{"compound": "amorphous form of InGaZnO4", "system": "O atom (bonded to 1 In, 1 Ga and 2 Zn at 1.97 to 2.16 Å), defect-free, melt-quenched sample 2", "method": "r²SCAN", "remark": "such values missed their lab check; a learned potential made the glass", "oxygen-17 quadrupolar coupling C_Q [MHz]": 2.57, "asymmetry parameter of the nuclear quadrupole interaction": 0.24}